* Li4MgSb2 (#160): r2SCAN V/N 20.5 Å^3/atom
* LuAg2Ga2 (#139): a learned potential, which relaxed it where DFT didn't relaxed volume (MLIP only) 18.79 Å^3/atom, MLIP formation energy of the MLIP-relaxed structure -0.301 eV/atom, distance to the convex hull for the structure optimised solely with a machine-learnt potential 96 meV per atom
* BeTe (F-43m): HSE06, on the structure from r2SCAN ion-clamped dielectric constant from the HSE06 hybrid functional 6.78 [measured: electronic permittivity = 7 (zinc blende, 298 K, infrared reflection)]
* Nb2O2IBr3 (#1): an independent-particle absorption spectrum (r2SCAN+D4, shifted to HSE06's gap) electronic contribution to the relative permittivity at the independent-particle level 5.70, theoretical absorption onset relative to the band gap 0.38 eV
* RbAgSb2Te4 (#166): r2SCAN ion-clamped dielectric constant 18.32
* BeThB2O6 (#4): HSE06 theoretical Eg 6.39 eV
* NaCaP (Pnma): r2SCAN+rVV10 magnetic moment 0.00 μ_B/atom
* C15 yttrium dialuminide: r2SCAN, from the optical spectrum Drude plasma frequency 3.74 eV